Computed values

compound, space group, system, method, density of electronic states g(E) within roughly 0.2 eV on either side of the Fermi level [states/eV per atom], near-EF spin polarization [%], highest spin magnetic moment among all atomic sites [μB]
BCo6Hf2, "Fm-3m, No. 225", "(111) slab, 12.9 Å slab", DFT (PBEsol), 0.910, -39.27, 0.689